Calculated properties

formula & case & method & remark & result \\
\hline
conversion of HF + Ge(OH)₃(OGeF(OH)₂) to GeF₂(OH)₂ + Ge(OH)₄ in water & undissociated molecules at 1 mol/L in pure water, no explicit solvent & ωB97M-V/C-PCM//B3LYP-D4 & checked against only a few measurements & ΔG_rxn at 25 °C -14.5 kJ/mol \\
reaction HF + Si(OH)₃(NHSiF₃) → SiF₄ + Si(OH)₃(NH₂) in aqueous solution & undissociated molecules at 1 mol/L in pure water, no explicit solvent & ωB97M-V/C-PCM//B3LYP-D4 & checked against only a few measurements & ΔG_rxn at 25 °C -44.3 kJ/mol \\
aqueous reaction HF + H14Si9 (SMILES [SiH2]1[SiH]2[SiH2][SiH]3[SiH2][SiH]1[SiH2][SiH]3[SiH2]2) → H15FSi9 (SMILES F[SiH]1[SiH2][SiH]2[SiH2][SiH2][SiH2][SiH]([SiH2]1)[SiH2]2) & undissociated molecules at 1 mol/L in pure water, no explicit solvent & LC-ωPBE-D3(BJ)/SMD//B3LYP-D4 & checked against only a few measurements; the continuum hydrates HF too weakly & ΔG_rxn at 25 °C -59.8 kJ/mol \\
reaction NH₃ + SiH(OSiH₃)₃ → Si(NH₂)(OSiH₃)₃ + H₂ in aqueous solution & undissociated molecules at 1 mol/L in pure water, no explicit solvent & LC-ωPBE-D3(BJ)/SMD//B3LYP-D4 & checked against only a few measurements & ΔG_rxn at 25 °C -41.0 kJ/mol \\
aqueous reaction H3PO4 + H4O7Si4 (SMILES O[Si]12O[SiH]3O[SiH](O[SiH](O3)O1)O2) → H2O + H5O10PSi4 (SMILES O=P(O)(O)O[Si]12O[SiH]3O[SiH](O[SiH](O3)O1)O2) & undissociated molecules at 1 mol/L in pure water, no explicit solvent & DLPNO-CCSD(T)/CBS//B3LYP-D4 plus ωB97M-V/SMD solvation & checked against only a few measurements & ΔG_rxn at 25 °C 16.4 kJ/mol \\
aqueous reaction CH3C(O)OOH + H8Si4 (SMILES [SiH2]1[SiH2][SiH2][SiH2]1) → CH3COOH + H8OSi4 (SMILES O1[SiH2][SiH2][SiH2][SiH2]1) & undissociated molecules at 1 mol/L in pure water, no explicit solvent & ωB97M-V/SMD//B3LYP-D4 & checked against only a few measurements & ΔG_rxn at 25 °C -522.0 kJ/mol; Δ_rE (electronic) -531.0 kJ/mol \\
reaction HF + GeF₂(GeH₃)₂ → GeF₃(GeH₃) + GeH₄ in aqueous solution & undissociated molecules at 1 mol/L in pure water, no explicit solvent & r2SCAN-D4/SMD//B3LYP-D4 & checked against only a few measurements; the continuum hydrates HF too weakly & ΔG_rxn at 25 °C -44.1 kJ/mol \\
reaction H₃PO₄ + Ga(OH)₂(PH₂)(H₂O) → P(O)(OH)₂(OGa(OH)₂(H₂O)) + PH₃ in aqueous solution & undissociated molecules at 1 mol/L in pure water, no explicit solvent & ωB97M-V/SMD//B3LYP-D4 & checked against only a few measurements & ΔG_rxn at 25 °C -54.9 kJ/mol; Δ_rE (electronic) -61.0 kJ/mol \\